| crystal | symmetry | case | functional | density of states within about 0.2 eV of the Fermi energy [states/eV per atom] | Fermi-surface average of vF [10⁵ m/s] |
|---|---|---|---|---|---|
| Ag1 Se1 Te1 Ti1 | #160 | at 8 gigapascals | LDA | 0.668 | 3.648 |